Computed values

With band alignment (HSE06, as a correction to r2SCAN+rVV10), we obtain for the (001) surface of monoclinic TiS3 [P2_1/m, No. 11] a lower of the HSE06 electron and hole injection barriers from CdTe of -0.61 eV, a VBO for holes coming from CdTe (HSE06, most stable face) of 0.13 eV and a ΔE_c relative to CdTe (HSE06, most stable surface) of -0.61 eV. Calculations on the (110) surface of orthorhombic SnZnAsP [I2_12_12_1, No. 24] with band alignment (HSE06, as a correction to r2SCAN+rVV10) yield a lower of the HSE06 electron and hole injection barriers from CdTe of -0.39 eV, a VBO for holes coming from CdTe (HSE06, most stable face) of -0.39 eV and a ΔE_c relative to CdTe (HSE06, most stable surface) of 0.02 eV. With band alignment (HSE06, as a correction to r2SCAN+rVV10), we obtain for the (100) surface of orthorhombic La4O4Se3 [Amm2, No. 38] (remark: a learned potential puts a cut that couldn't be used 0.14 J/m² lower) a lower of the HSE06 electron and hole injection barriers from CdTe of -0.94 eV, a VBO for holes coming from CdTe (HSE06, most stable face) of -0.94 eV and a ΔE_c relative to CdTe (HSE06, most stable surface) of 1.35 eV. Calculations on the (0001) surface of corundum-type In2S3 with band alignment (HSE06, as a correction to r2SCAN+rVV10) yield a lower of the HSE06 electron and hole injection barriers from CdTe of -1.69 eV, a VBO for holes coming from CdTe (HSE06, most stable face) of 1.59 eV and a ΔE_c relative to CdTe (HSE06, most stable surface) of -1.69 eV. Calculations on the (111) surface of In4SeS5 [Pmmn] with band alignment (HSE06, as a correction to r2SCAN+rVV10) (remark: about 0.6 eV less on a face of like energy; a learned potential puts a cut that couldn't be used 0.05 J/m² lower; the crystal distorts in a learned potential) yield a lower of the HSE06 electron and hole injection barriers from CdTe of -1.20 eV and a ΔE_c relative to CdTe (HSE06, most stable surface) of -1.20 eV. With band alignment (HSE06, as a correction to r2SCAN+rVV10), we obtain for the (112) surface of MgSeO4 [Cmcm] (remark: about 0.3 eV more on a face of like energy) a lower of the HSE06 electron and hole injection barriers from CdTe of -0.44 eV and a ΔE_c relative to CdTe (HSE06, most stable surface) of -0.44 eV.